First-principles data

formula	symmetry	theory	remark	ΔH_mix relative to Pd3Si4 (C2/m) and Ni3Si4 (C2/m) [meV per atom]
NiPd2Si4	C2/m	hybrid DFT (HSE06)	doubtful: it includes the strain energy of another functional's geometry	-0.822
Ni2PdSi4	Cm	LDA (VWN)	doubtful: it includes the strain energy of another functional's geometry	38.93